DFT results

| compound | space group | functional | remark | energy of mixing ΔE$_{mix}$ (reference states: PtSiS$_3$ and PtSiO$_3$, both in space group C2/m) [meV/atom] |
|---|---|---|---|---|
| O$_5$Pt$_2$SSi$_2$ | Cm | rVV10 | doubtful: the cell and its end members may not have kept one structure | 137.9 |
| Pt2Si2S5O | Cm | r2SCAN+rVV10 | doubtful: the cell and its end members may not have kept one structure | 2.800 |